- Hf3S5Se3Zr [Cm, #8]: PET-OMat-S+D3(BJ) (machine-learned potential) modulus of rigidity (Hill average) 27.08 GPa, Young's modulus (Voigt–Reuss–Hill average) 66.02 GPa, Voigt-Reuss-Hill Poisson ratio ν_VRH 0.219
- Ti3Zn5 [P4/mmm, #123]: PET-OMat-S (machine-learned potential) modulus of rigidity (Hill average) 47.80 GPa, Young's modulus (Voigt–Reuss–Hill average) 123.3 GPa, elastic stiffness c11 132.0 GPa, elastic stiffness c12 80.43 GPa, elastic stiffness c13 81.80 GPa, elastic stiffness c33 129.5 GPa